{"compound": "VCr5Pd2", "space_group": "P-4m2", "method": "rev-vdW-DF2", "calculated band gap [eV]": 0.0}
{"compound": "MgPtAs", "space_group": "F-43m", "system": "(110) surface, 10.7 Å film", "method": "DFT-LDA", "remark": "doubtful: it includes the strain energy of another functional's geometry", "surface energy σ [J m⁻²]": 1.2}
{"compound": "Sc₂Ti₂Ir₃ intermetallic", "space_group": "C2/m, no. 12", "method": "DFT-LDA", "calculated band gap [eV]": 0.0}
{"compound": "Fe₂Co₃Ni₂ intermetallic", "system": "(100) film, approximately 8 Å thick, indexed in the unit cell of the ordered structure", "method": "r²SCAN", "work function [eV]": 4.1}
{"compound": "ordered Hf₀.₅Zr₀.₂₅Ti₀.₂₅O₂", "space_group": "P-42m, no. 111", "system": "neutral Hf self-interstitial, 24-site supercell, all Δμ = 0 relative to the elemental phases", "method": "r²SCAN", "remark": "doubtful", "E_form [eV]": 3.1}
{"compound": "zirconium cobalt silicide ZrCoSi", "space_group": "Pnma, no. 62", "system": "(100)-oriented surface, slab thickness = 9.6 Å", "method": "r²SCAN", "calculated band gap [eV]": 0.0}
{"compound": "TaRhCu₂ intermetallic", "space_group": "I-4m2, no. 119", "system": "neutral vacant Cu site (site 2 of 2), 36-site supercell, all Δμ = 0 relative to the elemental phases", "method": "r2SCAN+SOC", "remark": "doubtful: it includes the strain energy of another functional's geometry", "E_form [eV]": 1.5}
{"compound": "radium calcium arsenide RaCa₂As₂", "space_group": "P-3m1, no. 164", "system": "(11-20)-oriented surface, slab thickness = 12.2 Å", "method": "MVS", "electron affinity χ [eV]": 2.0}